Computed values

Q: What does MACE-MPA-0+D3(BJ) (machine-learned potential) give for zinc-blende GaSb (F-43m)?
A: The calculated Vickers hardness (empirical relation) is 3.855 GPa, the longitudinal wave velocity of the polycrystalline aggregate is 3.994 km s⁻¹, the vt (polycrystal) is 2.148 km s⁻¹ and the θD from the mean sound velocity is 233.1 K.
Measurements on it find a Knoop hardness of 448 kgf/mm² (single crystal), a longitudinal speed of sound of 4.3 km/s, a transverse speed of sound of 2.52 km/s and a Debye temperature of 274 K (zincblende, 200 K, calorimetric).

Task: estimate the MACE-MPA-0 (machine-learned potential) result for In4Sb3P (P-43m).
Answer: calculated Vickers hardness (empirical relation) 2.701 GPa, longitudinal wave velocity of the polycrystalline aggregate 3.584 km s⁻¹, vt (polycrystal) 1.838 km s⁻¹ and θD from the mean sound velocity 190.1 K